Computed values

Crystal, Symmetry, Case, Method, Remark, Isotropic part of the ²⁹Si hyperfine tensor [MHz], Axial spin-dipolar term b of the ²⁹Si A-tensor (A∥ = a_iso + 2b) [MHz]
Si, -, "V_Si-Ge_Si associate, charge -1, spin 3/2, about C3v symmetry, nucleus: Si with 4 Si at 2.36 to 2.37 Å, 3.94 Å from the atom with the most spin, mean of 3 alike", DD-PBE0 on HSE06 geometries, the ground state is unsure; the isotropic part lacks core polarization, -8.26, -1.42
β-Si3N4, -, "C_i center, charge 0, spin 1, about Cs symmetry, nucleus: Si with 3 N at 1.71 to 1.74 Å and 1 C at 1.86 Å, 2.35 Å from the atom with the most spin", DD-PBE0 on HSE06 geometries, the isotropic part lacks core polarization, -41.9, -3.69
4H-SiC, "P63mc, #186", "V_C-P_Si associate, 4H polytype, charge +2, spin 1/2, on the quasi-cubic site of C and the quasi-cubic site of Si, about C3v symmetry, nucleus: Si with 3 C at 1.85 to 1.86 Å, 3.25 Å from the atom with the most spin, mean of 3 alike", PBEsol on HSE06 geometries, the isotropic part lacks core polarization, -42.3, -6.79
α-quartz SiO2, P3221, "B on Si's site next to Ga on Si's site, charge -1, spin 1/2, about C1 symmetry, nucleus: Si with 4 O at 1.59 to 1.63 Å, 3.77 Å from the atom with the most spin", r2SCAN on HSE06 geometries, the isotropic part lacks core polarization, 0.64, -0.27